First-principles data

We ran r2SCAN+U and HSE06 on Ca2CrAsO6 (space group P21/m) and found that its wavenumber ν̃ of the most intense IR line is 71 1/cm, its infrared intensity IIR of the strongest IR-active phonon is 1241 km/mol, its infrared intensity sum is 9450 km/mol and its highest longitudinal-optic (LO) polar mode frequency is 784 1/cm.